Mn2Ga2Se5, sheet, two layers, turned 180°, Se over a deeper Se
functional: LDA
remark: doubtful
DOS spin polarization near EF: -4.73 %

CoIrAl2 (space group P4/mmm), (1+1) SL
functional: AM05
DOS spin polarization near EF: 5.76 %
largest on-site spin moment: 0.176 Bohr magnetons

vanadium(IV) selenide (space group R3m)
functional: r2SCAN+D3(BJ)
DOS spin polarization near EF: 45.06 %
largest on-site spin moment: 1.271 Bohr magnetons

LaCo (space group P63/mmc)
functional: GGA-PBEsol
DOS spin polarization near EF: -4.94 %
largest on-site spin moment: 0.689 Bohr magnetons

CoNiSn (space group Cmcm)
functional: GGA-PBEsol
DOS spin polarization near EF: -42.45 %
largest on-site spin moment: 0.883 Bohr magnetons

Rh3Ni (space group Pm-3m)
functional: GGA-PBEsol
DOS spin polarization near EF: -6.05 %

EuAgAs (space group P63/mmc)
functional: GGA-PBEsol
DOS spin polarization near EF: 97.06 %
largest on-site spin moment: 6.582 Bohr magnetons

Nb2V2CrMoAl2 (space group Pm), (1+1) SL
functional: v2-sregTM
DOS spin polarization near EF: -14.14 %
largest on-site spin moment: 1.288 Bohr magnetons

KErO2 (space group R-3m)
functional: LDA
DOS spin polarization near EF: -100 %
largest on-site spin moment: 2.808 Bohr magnetons